Simulation summary

- TaMoC2 in P-3m1: HISS mean density of states in a window of roughly ±0.4 eV centred on E_F 0.448 states/eV per atom
- NbW2Mo5 in I4/mmm, neutral Mo vacancy (next to 2 Mo, 2 Nb and 4 W), 32-atom cell: DFT (r2SCAN) mean density of states in a window of roughly ±0.4 eV centred on E_F 0.531 states/eV per atom
- BaMgBiH in P3m1: PET-OMAD-S (machine-learned potential) (remark: without LO-TO splitting) ω_max(Γ) 986 cm⁻¹
- Sn2Ge3 in I41, neutral Ge-on-Sn antisite, 30-atom cell, Sn-rich: TPSS (remark: doubtful: it includes the strain energy of another functional's geometry) E_f -0.16 eV
- Cu2Ge in P4/nmm: DFT (r2SCAN) lattice constant a 3.703 Å, lattice parameter c 5.937 Å, mass density 8.149 g/cc, avg. NN distance r_NN 2.461 Å, mean separation ⟨d⟩ between germanium and its 9 closest neighbors 2.566 Å
- Mg5Zr2Ta2 in Immm: AM05 mean density of states in a window of roughly ±0.4 eV centred on E_F 0.684 states/eV per atom
- (110) Ta5WRu4 surface in P4/mmm, 6.8 Å thick film: DFT (PBEsol) WF 4.71 eV
- Co3C2Se2O10 in C2/m, neutral vacant cobalt site (VCo) (site 2 of 2), 34-atom cell, chemical potentials of the pure elements: DFT (PBEsol) (remark: doubtful) E_f 0.71 eV
- Mg6VFeO8 in P4/mmm, neutral vacant oxygen site (Va_O) (next to 1 Fe, 4 Mg and 1 V), 32-site supercell: DFT (PBEsol) mean density of states in a window of roughly ±0.4 eV centred on E_F 0.299 states/eV per atom, spin polarisation near the Fermi level -8.83 %, total magnetization of the cell 12.56 Bohr magnetons, maximum spin magnetic moment on a single atom 3.232 Bohr magnetons
- GaAl3P2As2 in Cmm2, neutral P vacancy, 32-atom cell, from the pure elements: WC (remark: doubtful: it includes the strain energy of another functional's geometry) E_f 3.94 eV
- Zr3N2S in P63/mmc, bromine substituting for sulfur (BrS), 1/6 substitution: DFT (r2SCAN) lattice constant a 3.292 Å, lattice parameter c 17.86 Å, average distance from the impurity site to the 6 nearest atoms 2.763 Å, relative change in volume per atom 1.055 %
- CaAuAl in P4/nmm: DFT (r2SCAN) mean density of states in a window of roughly ±0.4 eV centred on E_F 0.426 states/eV per atom
- YSc2S3 in P-3m1, (10-10) surface, 9.6 Å film: DFT (PBEsol) theoretical band gap E_g 0.00 eV
- MgSc2Pd3 in P-3m1: DFT (PBEsol) cell volume per atom 16.8 Å3/atom
- ScHfIrRh in F-43m, neutral hafnium on the rhodium site (HfRh), 32-atom cell, chemical potentials of the pure elements: r2SCAN+SOC (remark: doubtful: it includes the strain energy of another functional's geometry) E_f 3.14 eV
- ZrHf2Se6 in P-31m: DFT-LDA conduction-band effective mass 0.44 m0
- (11-20) SrSbAsO6 surface in P312, 10.2 Å thick film: SCAN+rVV10 electron affinity (EA) 4.51 eV
- Fe3Pd4Co in I4/mmm: BEEF-vdW net magnetic moment μ 1.50 μB per atom
- MgSeO4 in I-4, sulfur substituting for selenium (SSe), 1/8 substitution: GW (G0W0 from r2SCAN) theoretical maximum bandgap in the neighbourhood of the Fermi energy 8.220 eV, theoretical energy gap between occupied and unoccupied states 8.220 eV
- CsNbP2O8 in C2/m, neutral copper interstitial defect (Cu_i), 36-site supercell: DFT (PBEsol) maximum spin magnetic moment on a single atom 0.193 Bohr magnetons
- Sn5Ge8C in Cm, neutral vacant germanium site (VGe) (site 7 of 8), 42-site supercell: DFT (r2SCAN) mean outward relaxation of the nearest neighbours around the defect -0.527 Å, displacement d_max of the most displaced host atom 2.148 Å
- Bi3SbSe3 in P21/m, germanium substituting for bismuth (GeBi) (next to 1 Sb and 5 Se), 1/12 substitution: DFT (r2SCAN) lattice constant a 9.092 Å, lattice constant b 4.228 Å, lattice parameter c 12.23 Å, average distance from the impurity site to the 6 nearest atoms 2.797 Å, relative change in volume per atom 1.708 %
- Mg3CdSc6Ag2 in I4mm: DFT (PBEsol) mean density of states in a window of roughly ±0.4 eV centred on E_F 1.050 states/eV per atom, modulus of rigidity (Hill average) 33.12 GPa, Young's modulus E in the Hill approximation 84.78 GPa, Γ-point frequency of the computational cell's topmost phonon branch 264.1 cm⁻¹, ΔH_mix relative to Mg2Sc3Ag (P4/mmm) and Cd2Sc3Ag (P4/mmm) -3.044 meV atom⁻¹, Poisson's ratio (Hill) 0.280
- (100) ScZrTiAl surface in P4/nmm, 4.2 Å thick film: MS1 (remark: doubtful: it includes the strain energy of another functional's geometry) surface energy per unit area 1.48 J/m2